Computed values

[r2SCAN] TaN [P-6m2], structure type WC, tensile axis ∥ [2-1-13], other σ_ij = 0: volume change (at 1% tensile strain) = 0.6 %, volume change (at 2.5% tensile strain) = 1.4 %, volume change (at 5% tensile strain) = 2.9 %, volume change (at 7.5% tensile strain) = 4.3 %, volume change (at 10% tensile strain) = 5.8 %, volume change (at 12.5% tensile strain) = 7.2 %
[r2SCAN] TiN [Fm-3m], ordered Zr-for-Ti substitution (1 per 8 Ti sites), neutral Ti7ZrN8 cell of symmetry Fm-3m, in tension along [100], other stresses relaxed: volume change (at 15% tensile strain) = 10.1 %, volume change (at 17.5% tensile strain) = 11.8 %, volume change (at 20% tensile strain) = 13.6 %
[r2SCAN] PtAl2 [Fm-3m], fluorite structure, [100] tension at a constant hydrostatic pressure of 8 GPa, other stress components relaxed, stress and strain relative to the hydrostatic state (remark: past the first instability in r2SCAN): volume change (at 25% tensile strain) = 4.0 %, volume change (at 27.5% tensile strain) = 4.6 %, volume change (at 30% tensile strain) = 5.3 %, volume change (at 32.5% tensile strain) = 6.1 %, volume change (at 35% tensile strain) = 7.2 %, volume change (at 37.5% tensile strain) = 8.0 %
[r2SCAN] RuAl [Pm-3m], in tension along [210], other stresses relaxed: volume change (at 1% tensile strain) = 0.4 %, volume change (at 2.5% tensile strain) = 1.1 %, volume change (at 5% tensile strain) = 2.2 %, volume change (at 7.5% tensile strain) = 3.5 %, volume change (at 10% tensile strain) = 4.7 %, volume change (at 12.5% tensile strain) = 6.0 %
[r²SCAN+rVV10] Sb2Te3 [R-3m], tetradymite structure, [2-1-10] tension, transverse and shear stresses relaxed (remark: past the first instability in r2SCAN+rVV10): volume change (at 27.5% tensile strain) = -1.2 %
[r2SCAN] TiAl [P4/mmm], CuAu-type (L1₀), [110] tension under uniaxial stress (remark: past the first instability in r2SCAN): volume change (at 16.2% tensile strain) = 4.0 %, volume change (at 17.5% tensile strain) = 3.6 %
[r2SCAN] RuO2 [P42/mnm], rutile structure, uniaxial tensile stress along [110] (remark: run without spin, though a magnetic state lies lower at the highest stress; past the peak, where the crystal may have given way; past the first instability in r2SCAN): volume change (at 9.7% tensile strain) = 3.3 %